Formula; System; Functional; Remark; Result
Sb_2 cluster on the clean ZrN(100) surface; lowest heaped or upright form; r²SCAN+rVV10; the program warned about an electronic state; "shortest intracluster Sb–Sb distance 2.75 Å; shortest bond length to surface N 2.63 Å; Σq_Bader over the cluster atoms -1.00 e; Σm_Hirshfeld over the cluster atoms (spin only) 1.6 μ_B; cluster–support adhesion energy, E_adh (gas-phase cluster fixed in the adsorbed geometry as reference, positive for binding) 2.51 eV"
Sb_n (n = 5) on O-precovered W(110) (½ ML O in threefold hollows, 2×1 periodicity); lowest flat-lying form; r²SCAN+rVV10; the flat form isn't level; "shortest intracluster Sb–Sb distance 2.86 Å; shortest bond length to surface O 2.09 Å; Σq_Bader over the cluster atoms 0.28 e; Σm_Hirshfeld over the cluster atoms (spin only) 0.0 μ_B; cluster–support adhesion energy, E_adh (gas-phase cluster fixed in the adsorbed geometry as reference, positive for binding) 10.00 eV"
a 2-atom Sb cluster on Si(100)-(2×1), with one H on each dimer atom; lowest flat-lying form; r²SCAN+rVV10; -; "shortest intracluster Sb–Sb distance 2.48 Å; shortest bond length to surface H 3.17 Å; Σq_Bader over the cluster atoms 0.04 e; Σm_Hirshfeld over the cluster atoms (spin only) 0.0 μ_B; cluster–support adhesion energy, E_adh (gas-phase cluster fixed in the adsorbed geometry as reference, positive for binding) 0.25 eV"